DFT results

underdense amorphous InGaZnO4 of density 5.53 g/cm³, In atom (bonded to 6 O; 3.75 Å from the defect) at an O vacancy holding one H (charge +1; as H on metal; the missing O was bonded to 1 In and 2 Zn; nearest metals Zn at 1.5 Å, Zn at 1.6 Å, In at 2.5 Å, Ga at 2.9 Å and Zn at 3.4 Å) by r²SCAN (remark: such values missed their lab check, which had only other elements; a learned potential made the glass) → ¹¹⁵In nuclear quadrupole coupling constant (C_Q) -171 MHz, electric field gradient asymmetry parameter 0.34